DFT results

* PtN$_{2}$ (Pa-3): HSE06 mean atomic volume 9.1 Å3/atom
* Sn$_{2}$Ca (P-3m1): SG4 mean atomic volume 29.3 Å3/atom